DFT results

Crystal & Symmetry & Method & Remark & Formation energy [eV/atom] \\
\hline
ordered AgCl0.5Br0.5 & Fmm2 & PET-MAD-S 1.6 (machine-learned potential) & - & -0.54 \\
Ni3Ge2 & R-3m & DFT-r2SCAN & - & -0.26 \\
Sb2STe2 & P2/m & SG4 & doubtful: it includes the strain energy of another functional's geometry & -0.12 \\
Rh4Cr3 & I4/mmm & PET-OMat-S (machine-learned potential) & - & -0.04 \\
SnGa3Al2Ag2Ba2 & C2 & DFT-PBEsol & - & -0.39 \\
Cs2ThBr6 & Fm-3m & DFT-HSE06 & - & -2.07 \\
LuIn5C3At6 & P31m & rev-vdW-DF2 & - & 0.13 \\
Hf5TaAg2 & P-4m2 & BEEF-vdW & doubtful: it includes the strain energy of another functional's geometry & 0.14 \\
In2Hf2O7 & C2/m & rSCAN & doubtful: it includes the strain energy of another functional's geometry & -2.83 \\
Zn2NiCuGe & P2/m & DFT-r2SCAN & - & -0.12 \\
Y5SbBi4 & I4/m & DFT-r2SCAN & - & -1.20 \\
ZnCu3Ni4 & I4/mmm & r²SCAN+rVV10 & - & 0.00 \\